Simulation summary

r²SCAN+SOC gives the (110) surface of MnCo4 (space group I4/m) (3.9 Å film) (remark: doubtful) a work function of 4.7 eV. hybrid DFT (HSE06) predicts that a neutral selenium antisite on the bromine site (site 1 of 2) in Tl2SeBr6 (space group I4/m) (36-atom supercell, referenced to the pure elements) (remark: doubtful: it includes the strain energy of another functional's geometry) has a formation energy of 2.0 eV.